DFT results

r2SCAN+rVV10 run on freestanding (001)-oriented ZrO2 thin film 6 cation layers thick, cut from the ferroelectric orthorhombic Pca2_1 phase, 27 Å² surface cell with 2 F⁻ attached to the positive face and F on 2 of the negative face's O sites, polar along [001], faces identified by polarization as cut (remark: not checked against measurements; the film left that phase as it relaxed, and what it became depends on the search) finished: mean cation Bader charge in cation layer 1 (counted from the polarization's positive face) = 2.70 e, mean cation Bader charge in cation layer 2 (counted from the polarization's positive face) = 2.67 e, mean cation Bader charge in cation layer 3 (counted from the polarization's positive face) = 2.67 e, mean cation Bader charge in cation layer 4 (counted from the polarization's positive face) = 2.67 e, mean cation Bader charge in cation layer 5 (counted from the polarization's positive face) = 2.67 e, mean cation Bader charge in cation layer 6 (counted from the polarization's positive face) = 2.70 e
r2SCAN+rVV10 run on a free-standing (001) film of 12 cation layers cut from polar orthorhombic (Pca21) HfO2, polar axis c, bare, faces named by its polarization as cut (remark: not checked against measurements; the film left that phase as it relaxed, and what it became depends on the search; the phase may yet survive in DFT; a lower form may have been missed) finished: mean cation Bader charge in cation layer 1 (counted from the polarization's positive face) = 2.59 e, mean cation Bader charge in cation layer 2 (counted from the polarization's positive face) = 2.64 e, mean cation Bader charge in cation layer 3 (counted from the polarization's positive face) = 2.64 e, mean cation Bader charge in cation layer 4 (counted from the polarization's positive face) = 2.65 e, mean cation Bader charge in cation layer 5 (counted from the polarization's positive face) = 2.65 e, mean cation Bader charge in cation layer 6 (counted from the polarization's positive face) = 2.65 e
r2SCAN+rVV10 run on free-standing α-Al2O3(01-12) slab (corundum, R-3c) with 8 cation layers, orientation given in the axes of a 4.8 × 4.8 × 13.0 Å cell, both faces clean (remark: not checked against measurements) finished: mean cation Bader charge in cation layer 1 (counted from the surface, mean of both faces) = 2.50 e, mean cation Bader charge in cation layer 2 (counted from the surface, mean of both faces) = 2.51 e, mean cation Bader charge in cation layer 3 (counted from the surface, mean of both faces) = 2.52 e, mean cation Bader charge in cation layer 4 (counted from the surface, mean of both faces) = 2.52 e
r2SCAN+rVV10 run on free-standing (110) film of 7 cation layers cut from zinc blende (F-43m) ZnO, orientation given in the axes of a 4.5 × 4.5 × 4.5 Å cell, both faces clean (remark: not checked against measurements) finished: mean cation Bader charge in cation layer 1 (counted from the surface, mean of both faces) = 1.22 e, mean cation Bader charge in cation layer 2 (counted from the surface, mean of both faces) = 1.25 e, mean cation Bader charge in cation layer 3 (counted from the surface, mean of both faces) = 1.25 e, mean cation Bader charge in cation layer 4 (counted from the surface, mean of both faces) = 1.26 e
r2SCAN+rVV10 run on a free-standing (011) film of 8 cation layers cut from polar orthorhombic (Pca21) Hf0.5Zr0.5O2, polar axis c, Hf and Zr in alternate planes, 1×2 cell, with 1 × (OH⁻ added on the positive face and H⁺ added on the negative face) per 75 Å² cell (remark: not checked against measurements) finished: mean cation Bader charge in cation layer 1 (counted from the polarization's positive face) = 2.62 e, mean cation Bader charge in cation layer 2 (counted from the polarization's positive face) = 2.65 e, mean cation Bader charge in cation layer 3 (counted from the polarization's positive face) = 2.66 e, mean cation Bader charge in cation layer 4 (counted from the polarization's positive face) = 2.67 e, mean cation Bader charge in cation layer 5 (counted from the polarization's positive face) = 2.67 e, mean cation Bader charge in cation layer 6 (counted from the polarization's positive face) = 2.66 e
r2SCAN+rVV10 run on a free-standing (110) film of 6 cation layers cut from rutile (P42/mnm) GeO2, bare (remark: not checked against measurements) finished: mean cation Bader charge in cation layer 1 (counted from the surface, mean of both faces) = 2.51 e, mean cation Bader charge in cation layer 2 (counted from the surface, mean of both faces) = 2.59 e, mean cation Bader charge in cation layer 3 (counted from the surface, mean of both faces) = 2.59 e
r2SCAN+rVV10 run on a free-standing (101) film of 4 cation layers cut from anatase (I41/amd) TiO2, 2×1 cell, with 4 H2O taken up on each face per 39 Å² cell (remark: not checked against measurements) finished: mean cation Bader charge in cation layer 1 (counted from the surface, mean of both faces) = 2.34 e, mean cation Bader charge in cation layer 2 (counted from the surface, mean of both faces) = 2.36 e
r2SCAN+rVV10 run on a free-standing (0001) film of 5 cation layers cut from wurtzite (P63mc) GaN, bare (remark: not checked against measurements; it may have no barrier to the lower form; only metastable) finished: mean cation Bader charge in cation layer 1 (counted from the polarization's positive face) = 1.30 e, mean cation Bader charge in cation layer 2 (counted from the polarization's positive face) = 1.61 e, mean cation Bader charge in cation layer 3 (counted from the polarization's positive face) = 1.63 e, mean cation Bader charge in cation layer 4 (counted from the polarization's positive face) = 1.64 e, mean cation Bader charge in cation layer 5 (counted from the polarization's positive face) = 1.66 e
r2SCAN+rVV10 run on free-standing α-Ga2O3(11-20) slab (corundum, R-3c) with 4 cation layers, orientation given in the axes of a 5.0 × 5.0 × 13.4 Å cell, both faces clean (remark: not checked against measurements; it may have no barrier to the lower form; only metastable) finished: mean cation Bader charge in cation layer 1 (counted from the face with the higher vacuum level) = 1.91 e, mean cation Bader charge in cation layer 2 (counted from the face with the higher vacuum level) = 1.97 e, mean cation Bader charge in cation layer 3 (counted from the face with the higher vacuum level) = 1.97 e, mean cation Bader charge in cation layer 4 (counted from the face with the higher vacuum level) = 1.91 e